DFT results

bare GaAs(110) slab, etch step *Ga + *AsH2 + HCl(g) → *Ga-Cl + AsH3(g) (HCl turning AsH2 into AsH3; once the site has reacted with 2 HCl), 1.35 nm² cell; rev-vdW-DF2//r²SCAN+rVV10 (remark: not checked against measurements); adsorption energy before reaction (negative if bound): -0.47 eV; reaction energy (from the separated reactants to the separated products): 0.46 eV; reaction energy (from the separated reactants to the separated products, at the best site found): -0.65 eV; reaction energy (from the separated reactants to the adsorbed products, before desorption): -0.19 eV
α-cristobalite SiO2(101) surface with 4.9 single silanol groups/nm², reaction Ta-O-H* + SiH(NMe2)3 → Ta-O-SiH(NMe2)2* + HNMe2 (next cycle's ligand exchange; following O-H* + TaCl5 → O-TaCl4* + HCl and then O-TaCl4* + H2O → O-TaCl3(OH)* + HCl and then O-TaCl3(OH)* + H2O → O-TaCl2(OH)2* + HCl and then O-TaCl2(OH)2* + H2O → O-TaCl(OH)3* + HCl and then O-TaCl(OH)3* + H2O → O-Ta(OH)4* + HCl; the grafted Ta is bonded to one O and one OH of the surface), 1.63 nm² cell; r²SCAN+rVV10 (remark: not checked against measurements); adsorption energy before reaction (negative if bound): -1.35 eV; reaction energy (from the separated reactants to the separated products): -1.04 eV; reaction energy (from the separated reactants to the separated products, at the best site found): -1.22 eV; reaction energy (from the separated reactants to the adsorbed products, before desorption): -1.47 eV; desorption energy of the gaseous product: 0.43 eV
F-terminated Si(100)-(2×1) (one F per dimer atom), etch step F2(g) → 2 F (together on the site's own Sn), with the surface's Si-Sn parted, and Si-F formed, and Sn-F parted (the first reaction of F2 near the Sn-Si dimer bond of (*Si)2(*SiF)SnF; Sn in place of the reacting Si atom), 1.18 nm² cell; HSE06-D3(BJ)//r²SCAN+rVV10 with a ωB97M-V cluster correction (remark: not checked against measurements); adsorption energy before reaction (negative if bound): -0.03 eV; reaction energy (from the separated reactants to the product): -6.40 eV
bare Ge(100), with buckled dimers (p(2×2)), reaction Ta(NMe2)5 → Ta(NMe2)4* + NMe2* (dissociative adsorption), 1.28 nm² cell; HSE06-D3(BJ)//r²SCAN+rVV10 (remark: not checked against measurements); adsorption energy before reaction (negative if bound): -1.52 eV; reaction energy (from the separated reactants to the product): -2.19 eV; reaction energy (from the separated reactants to the product, at the best site found): -2.33 eV
a-HfO2 surface, F surface density 6.7 nm⁻², etch step *HfF4 + HCl(g) → *HfF4-Cl + H (on 1 O), where Cl is shared with Hf (HCl splitting its H-Cl bond), at a site where one Hf atom starts bonded to O at 1.96, O at 2.03, O at 2.03, F at 2.16, F at 2.18, F at 2.25, F at 2.43 Å, 1.19 nm² cell; rev-vdW-DF2//r²SCAN+rVV10 (remark: not checked against measurements; one patch of a glass that a learned potential made; one site of one small amorphous model; the surface is metastable, as it has a lower form); adsorption energy before reaction (negative if bound): -0.58 eV
amorphous Si3N4 surface terminated with 4.3 NH2 and 4.3 NH per nm², etch step (*N)2Si(OH)2 + H2O(g) → (*N)Si(OH)3 + *NH (H2O breaking the Si-N back bond; once the site has reacted with 1 H2O), at the Si that starts bonded to O at 1.65, O at 1.66, N at 1.74 and N at 1.74 Å, whose 1.74 Å bond breaks, 1.16 nm² cell; RPBE//r²SCAN+rVV10 (remark: not checked against measurements; one patch of a glass that a learned potential made; one site of one small amorphous model; the surface is metastable, as it has a lower form); adsorption energy before reaction (negative if bound): -0.19 eV; reaction energy (from the separated reactants to the product, at the best site found): -1.17 eV
(0001) surface of fluorinated α-Al2O3, 10.2 F atoms/nm², ligand transfer F* + B(CH3)3 → CH3* + BF(CH3)2, which hands CH3 to a top Al atom (originally bonded to 2 O and 2 F), 1.37 nm² cell; HSE06-D3(BJ)//r²SCAN+rVV10 (remark: not checked against measurements; the starting site has a lower form); adsorption energy before reaction (negative if bound): -0.34 eV; reaction energy (from the separated reactants to the separated products): 0.02 eV; reaction energy (from the separated reactants to the adsorbed products, before desorption): -0.21 eV; desorption energy of the gaseous product: 0.23 eV
clean (110) surface of InAs, reaction Te(C2H5)2(g) → TeC2H5* + C2H5* (dissociative adsorption; TeC2H5 goes to the In atom and C2H5 to the As atom) at two bonded surface atoms (bare In and bare As), 1.57 nm² cell; rev-vdW-DF2//r²SCAN+rVV10 (remark: not checked against measurements); adsorption energy before reaction (negative if bound): -1.20 eV; reaction energy (from the separated reactants to the product): -1.33 eV
(100) surface of Si0.5Ge0.5 in the 2×1 reconstruction with one Cl at each end of every dimer, etch step (*GeCl)(*Si)2SiCl + HCl(g) → (*GeCl)(*Si)SiCl2 + *SiH (HCl breaking the Si-Si back bond), at the Si that starts bonded to Cl at 2.05, Si at 2.34, Si at 2.36 and Ge at 2.47 Å, whose 2.36 Å bond breaks, 1.22 nm² cell; rev-vdW-DF2//r²SCAN+rVV10 (remark: not checked against measurements; one random arrangement of the alloy); adsorption energy before reaction (negative if bound): -0.15 eV; reaction energy (from the separated reactants to the product): -0.08 eV